With PBEsol, we obtain for CsO4Br in I41/amd a ΔHf of -0.51 eV/atom. With BEEF-vdW, we obtain for a (001)-oriented HfTi₂GeO₈ surface in Immm (9.8 Å thick layer) an ionization potential (IP) of 7.24 eV. With r2SCAN, we obtain for a neutral Ta vacancy (site 1 of 2) in CrTiTaC3 in Cm (24-atom cell) a density of electronic states g(E) within roughly 0.4 eV on either side of the Fermi level of 0.362 states/eV per atom, a spin polarization near EF of 4.11 %, a net spin magnetic moment per cell of 0.434 μB and a largest local magnetic moment (spin contribution) of 1.869 μB. Calculations on the (100) surface of VNbO4 in Cmm2 (9.9 Å film) with r2SCAN (remark: doubtful: the cell isn't fully relaxed) yield a surface formation energy of 1.09 J m-2. Calculations on a neutral nitrogen interstitial (Nᵢ) in Ti₅In₃ in P6₃/mcm (32-atom supercell) with HSE06 yield a density of electronic states g(E) within roughly 0.4 eV on either side of the Fermi level of 0.728 states/eV per atom. With PBEsol, we obtain for a neutral cadmium antisite on the tellurium site (CdTe) (site 4 of 6) in Cd₄SeTe₃ in Pm (32-atom supercell, elemental reference states) a defect formation enthalpy ΔHf of 2.59 eV. With r2SCAN, we obtain for a radium atom occupying a rubidium lattice site (RaRb) (8-fold site) in Rb₂HgGeSe₄ in I4̄ (1/8 substitution) an energy of substitution of -1.00 eV. Calculations on Ag substituting for Cd (site 1 of 4) in Cd4Zn3Te7 in R3m (1 in 12) with r2SCAN yield an energy of substitution of 1.40 eV. Calculations on InGa₃As₃Sb in Amm2 with r2SCAN yield a calculated largest spacing between adjacent energy levels near the Fermi level of 0.294 eV and a calculated occupied-unoccupied gap of 0.294 eV. Calculations on a neutral copper-site vacancy (VCu) in YCu₄Ga₈ in C2/m (26-atom supercell) with r2SCAN yield a density of electronic states g(E) within roughly 0.4 eV on either side of the Fermi level of 0.281 states/eV per atom. Calculations on a (010)-oriented K₂ZrF₆ surface in C2/c (11.4 Å thick layer) with HSE06 yield a calculated bandgap of 7.94 eV. With vdW-DF, we obtain for a (100)-oriented TiWCu surface in P4/nmm (6.3 Å thick layer) a work function Φ of 3.47 eV. With HSE12, we obtain for a (112̄0)-oriented FeCo₄Ni surface in P3m1 (6.1 Å thick layer) a calculated bandgap of 0.00 eV. Calculations on Pt₃SSe₃Te₂ in Cm with PBEsol yield a volume per atom of 21.0 A^3/atom. Calculations on the (111) surface of L12 CrPt3 in Pm-3m (4.5 Å film) with r2SCAN+SOC yield a density of electronic states g(E) within roughly 0.2 eV on either side of the Fermi level of 1.369 states/eV per atom, a largest local magnetic moment (spin contribution) of 3.360 μB and a largest orbital moment magnitude on any atom of 0.103 μB. Calculations on a gallium atom occupying a titanium lattice site (GaTi) in Ruddlesden–Popper Sr₃Ti₂O₇ (1/8 substitution) with PBEsol (remark: doubtful: the moment doesn't fit the electron count, so bands are partly filled on this k-mesh) yield a net spin magnetic moment per cell of 0.764 μB and a largest local magnetic moment (spin contribution) of 0.073 μB. With PBEsol, we obtain for a (101̄0)-oriented Mo₂CoNi₂Si₄ surface in P3̄m1 (9.8 Å thick layer) a surface formation energy of 1.72 J m-2. With N12, we obtain for SrZn₁₁ in I4₁/amd a density of electronic states g(E) within roughly 0.4 eV on either side of the Fermi level of 0.201 states/eV per atom. With v2-sregTM, we obtain for a (110)-oriented CrTaC₂ surface in P4/mmm (10.8 Å thick layer) (remark: doubtful) a work function Φ of 4.04 eV. Calculations on Sc₄AlInSi₄ in P4/m with SCAN+rVV10 yield a volume per atom of 17.8 A^3/atom. With PBEsol, we obtain for the (10-10) surface of Mg3Y2Cu in P63/mmc (15.2 Å film) a work function Φ of 3.36 eV. With LDA, we obtain for K₄InBr₂Cl₃ in C2/m (remark: doubtful: it includes the strain energy of another functional's geometry) a ΔHf of -1.79 eV/atom. With PBEsol, we obtain for a (110)-oriented slab of Sr₄ZnIn (approximately 8 Å thick, with Al on the outermost In sites) a work function Φ of 2.84 eV. With LDA, we obtain for a (100)-oriented slab of BaAg₂Ge₂ (approximately 9 Å thick, with Cd on the outermost Ag sites) (remark: doubtful) a density of electronic states g(E) within roughly 0.2 eV on either side of the Fermi level of 0.457 states/eV per atom.